Mn6IrAl (space group Amm2) by r2SCAN -> ρ 8.01 g/cm^3, E_hull (compound itself excluded from the hull) 21 meV atom⁻¹, atomisation energy per atom 4.02 eV atom⁻¹, total density of states (TDOS) at EF 0.47 per eV per atom
tetragonal Al1 Co4 Fe2 Ge1 (space group No. 123) by r2SCAN -> ρ 8.11 g/cm^3, E_hull (compound itself excluded from the hull) -18 meV atom⁻¹, atomisation energy per atom 4.78 eV atom⁻¹, total density of states (TDOS) at EF 0.17 per eV per atom
monoclinic Ca1 F7 Ni1 Y1 (space group No. 4) by r2SCAN+U -> ρ 4.17 g/cm^3, E_hull (compound itself excluded from the hull) 40 meV atom⁻¹
monoclinic Co1 O6 Sn1 Y2 (space group No. 14) by r2SCAN+U+rVV10 -> ρ 6.28 g/cm^3, E_hull (compound itself excluded from the hull) 26 meV atom⁻¹
NiMnSc2O6 (space group P21/c) by r2SCAN+U -> ρ 5.05 g/cm^3, E_hull (compound itself excluded from the hull) 22 meV atom⁻¹
rhombohedral Ca1 Rb2 Sc2 Te5 (space group No. 160) by r2SCAN -> ρ 4.54 g/cm^3, E_hull (compound itself excluded from the hull) 49 meV atom⁻¹, atomisation energy per atom 3.81 eV atom⁻¹
orthorhombic Ca1 O3 Zn2 (space group No. 31) by r2SCAN -> ρ 4.83 g/cm^3, E_hull (compound itself excluded from the hull) 25 meV atom⁻¹, atomisation energy per atom 4.40 eV atom⁻¹
monoclinic Au1 Ni1 Te1 (space group No. 11) by r2SCAN+rVV10 -> ρ 10.70 g/cm^3, E_hull (compound itself excluded from the hull) 42 meV atom⁻¹, atomisation energy per atom 3.84 eV atom⁻¹, total density of states (TDOS) at EF 0.50 per eV per atom